- TaSn₃Se₈ in P3̄m1, No. 164: r2SCAN+D3(BJ) density of electronic states g(E) within roughly 0.4 eV on either side of the Fermi level 0.203 states/eV per atom
- YSc₄ in C2/m, No. 12, neutral antisite Sc on the Y sublattice (Sc_{Y}), 30 atoms per supercell: LDA density of electronic states g(E) within roughly 0.4 eV on either side of the Fermi level 1.883 states/eV per atom
- Ta₂NbGa₂ in P4/mbm, No. 127: r2SCAN density of electronic states g(E) within roughly 0.4 eV on either side of the Fermi level 0.343 states/eV per atom
- ScTeSe in Cmcm, No. 63, substitutional P on the Te site (P_{Te}), with 25% phosphorus: rMS-RPBEl density of electronic states g(E) within roughly 0.4 eV on either side of the Fermi level 0.180 states/eV per atom
- BaCo2S3 in Cmcm, As substituting for S (4-fold site), 1 in 12: BEEF-vdW (remark: doubtful: the result may owe much to the strain of another method's geometry) density of electronic states g(E) within roughly 0.4 eV on either side of the Fermi level 0.714 states/eV per atom, spin polarisation near the Fermi level 4.63 %, total spin moment per cell 8.391 Bohr magnetons, max. atomic spin moment ms 0.909 Bohr magnetons
- CaAuCuGe2 in I-4m2: LDA density of electronic states g(E) within roughly 0.4 eV on either side of the Fermi level 0.324 states/eV per atom
- Pd7AlGe2 in I4/mmm, Ga substituting for Ge, 1 in 6: r2SCAN density of electronic states g(E) within roughly 0.4 eV on either side of the Fermi level 0.273 states/eV per atom
- CaMnSb₂ in P4/nmm, No. 129, neutral Sb vacancy (V_{Sb}) (8-fold site), 32 atoms per supercell: r2SCAN+rVV10 (remark: not the ground state) density of electronic states g(E) within roughly 0.4 eV on either side of the Fermi level 0.525 states/eV per atom, spin polarisation near the Fermi level -18.16 %, total spin moment per cell 36.18 Bohr magnetons, max. atomic spin moment ms 4.358 Bohr magnetons
- In2Ag12AlGa in I4/mmm: r2SCAN density of electronic states g(E) within roughly 0.4 eV on either side of the Fermi level 0.290 states/eV per atom, energy relative to the composition-weighted average of InAg₆Al and InAg₆Ga in their P4/mmm forms 0.798 meV/atom
- Ni₃AuSb₈ in R3̄, No. 148, neutral antisite Ni on the Sb sublattice (Ni_{Sb}) (next to 3 Ni and 1 Sb), 48 atoms per supercell: HSE06 density of electronic states g(E) within roughly 0.4 eV on either side of the Fermi level 0.335 states/eV per atom
- TiNb2Zn6 in P6/mmm, neutral H interstitial, 27-atom cell: r2SCAN density of electronic states g(E) within roughly 0.4 eV on either side of the Fermi level 0.461 states/eV per atom
- Cr₂Ir₃B₅ in Imm2, No. 44, neutral antisite Ir on the Cr sublattice (Ir_{Cr}), 50 atoms per supercell: HISS density of electronic states g(E) within roughly 0.4 eV on either side of the Fermi level 0.275 states/eV per atom
- Hf₅Ge₃ in P6₃/mcm, No. 193, substitutional Cr on the Ge site (Cr_{Ge}), on 1 of 12 sublattice sites: HSE03 density of electronic states g(E) within roughly 0.4 eV on either side of the Fermi level 0.454 states/eV per atom
- CaAg₂GeSi in I4mm, No. 107, neutral antisite Si on the Ge sublattice (Si_{Ge}), 25 atoms per supercell: WC density of electronic states g(E) within roughly 0.4 eV on either side of the Fermi level 0.316 states/eV per atom
- Ba₂ZnAl₇ in P4̄m2, No. 115, substitutional Y on the Ba site (Y_{Ba}), on 1 of 8 sublattice sites: PBEsol density of electronic states g(E) within roughly 0.4 eV on either side of the Fermi level 0.287 states/eV per atom
- Sc₄Sb₃Se in Cmmm, No. 65, neutral Sc self-interstitial (Scᵢ), 32 atoms per supercell: r2SCAN density of electronic states g(E) within roughly 0.4 eV on either side of the Fermi level 0.403 states/eV per atom
- Sc₂Pd₄ZnIn in R3̄m, No. 166, substitutional Hf on the Sc site (Hf_{Sc}), on 1 of 8 sublattice sites: r2SCAN density of electronic states g(E) within roughly 0.4 eV on either side of the Fermi level 0.503 states/eV per atom
- CaCu₁₂ in C2/m, No. 12: r2SCAN density of electronic states g(E) within roughly 0.4 eV on either side of the Fermi level 0.301 states/eV per atom
- MoNiAs in P6̄2m, No. 189, substitutional Pb on the As site (Pb_{As}) (3-fold site), on 1 of 9 sublattice sites: PBEsol density of electronic states g(E) within roughly 0.4 eV on either side of the Fermi level 0.739 states/eV per atom
- Fe₃Pt₄PdNi₄ in Pm, No. 6, neutral antisite Pt on the Fe sublattice (Pt_{Fe}) (next to 5 Ni and 7 Pt), 24 atoms per supercell: HSE06 density of electronic states g(E) within roughly 0.4 eV on either side of the Fermi level 0.331 states/eV per atom, spin polarisation near the Fermi level -32.20 %, total spin moment per cell 29.21 Bohr magnetons, max. atomic spin moment ms 3.676 Bohr magnetons
- Mg₆PtGa₂ in P6̄2m, No. 189, substitutional Cu on the Pt site (Cu_{Pt}), with 25% copper: TASK density of electronic states g(E) within roughly 0.4 eV on either side of the Fermi level 0.305 states/eV per atom
- IrSn₂ in Fm3̄m, No. 225: HSE03 density of electronic states g(E) within roughly 0.4 eV on either side of the Fermi level 0.378 states/eV per atom
- BaCaMg in I4mm: HSE06 density of electronic states g(E) within roughly 0.4 eV on either side of the Fermi level 0.908 states/eV per atom
- D022 vanadium trialuminide in I4/mmm, No. 139, substitutional Hf on the vanadium site (Hf_{V}), on 1 of 9 sublattice sites: OFR2 density of electronic states g(E) within roughly 0.4 eV on either side of the Fermi level 0.294 states/eV per atom
- MgSc₂Ir in Fm3̄m, No. 225, substitutional Hf on the Sc site (Hf_{Sc}), on 1 of 16 sublattice sites: LDA density of electronic states g(E) within roughly 0.4 eV on either side of the Fermi level 0.672 states/eV per atom
- WMoNi₂ in P4/mmm, No. 123: HSE06 density of electronic states g(E) within roughly 0.4 eV on either side of the Fermi level 0.659 states/eV per atom
- Ni₅GaBi in P4/mmm, No. 123: optB86b-vdW density of electronic states g(E) within roughly 0.4 eV on either side of the Fermi level 0.743 states/eV per atom
- Sc₄BiSe₂ in P2₁/m, No. 11: r2SCAN+SOC density of electronic states g(E) within roughly 0.4 eV on either side of the Fermi level 0.622 states/eV per atom
- Hf₇C₃ in R3̄m, No. 166, neutral C vacancy (V_{C}) (site 2 of 2), 30 atoms per supercell: PBEsol density of electronic states g(E) within roughly 0.4 eV on either side of the Fermi level 0.657 states/eV per atom
- HfFeCo₄ in F4̄3m, No. 216, substitutional Ni on the Co site (Ni_{Co}), on 1 of 16 sublattice sites: HSE03 (remark: doubtful: the cells may be in different spin or electronic states, so their differences needn't come from the stated change) density of electronic states g(E) within roughly 0.4 eV on either side of the Fermi level 0.448 states/eV per atom, spin polarisation near the Fermi level -24.96 %, total spin moment per cell 37.35 Bohr magnetons
- CuFeCo4Se8 in I-4m2, neutral Fe-on-Co antisite, 28-atom cell: r2SCAN+rVV10 (remark: not the ground state) density of electronic states g(E) within roughly 0.4 eV on either side of the Fermi level 0.375 states/eV per atom, spin polarisation near the Fermi level -11.94 %, total spin moment per cell 9.532 Bohr magnetons, max. atomic spin moment ms 3.179 Bohr magnetons
- CaY₃Al₈ in R3m, No. 160, substitutional Ni on the Al site (Ni_{Al}) (site 3 of 4), on 1 of 32 sublattice sites: PBEsol density of electronic states g(E) within roughly 0.4 eV on either side of the Fermi level 0.575 states/eV per atom